Rb2LiLuF6 in Fm-3m by HSE06 → calculated Eg (direct) 9.20 eV
KVOF3 in Cmc21 by HSE06 → calculated Eg (direct) 4.27 eV
NiFe2F6 in C2/m by r²SCAN+U → calculated Eg (direct) 3.21 eV
Rb2OsO2Br4 in I4/mmm by HSE06 → calculated Eg (direct) 2.88 eV
CsAlO2 in Fd-3m by HSE06 → calculated Eg (direct) 6.15 eV
KF·2H2O in Pmc21 by r²SCAN+rVV10 → calculated Eg (direct) 6.06 eV
LiMnAs in P4/nmm by HSE06 → calculated Eg (direct) 1.82 eV
LiLu3O5 in Cmcm by HSE06 → calculated Eg (direct) 4.91 eV, density ρ 9.18 g/cc, E_compound − E_competing phases 126 meV/atom
Ca2Bi in I4/mmm by HSE06 → calculated Eg (direct) 0.69 eV
LiBeF3 in Ibam by PBE → calculated Eg (direct) 7.71 eV
KLaO2 in R-3m by PBE → calculated Eg (direct) 3.87 eV
Pd2SeI2 in I41/amd by HSE06 → calculated Eg (direct) 1.81 eV
Sr2TiMoO6 in Fm-3m by HSE06 → calculated Eg (direct) 0.60 eV, density ρ 5.62 g/cc
Zn2VO(PO4)2 in I4cm by r²SCAN+U → calculated Eg (direct) 3.05 eV
Sr4Hg5O8I2 in C2/m by HSE06 → calculated Eg (direct) 2.73 eV
stannite Cu2ZnSiS4 in I-42m by HSE06 → calculated Eg (direct) 2.53 eV, density ρ 3.96 g/cc, E_compound − E_competing phases 8 meV/atom; vs observed: Cu2ZnSiS4 (orthorhombic wurtz-stannite, Pmn21): density 3.94 g/cm³ (observed); Cu2ZnSiS4 (wurtz-stannite, Pmn21): smallest direct gap 3.48 eV (single crystal, E parallel to c, extrapolated to 0 K, piezoreflectance)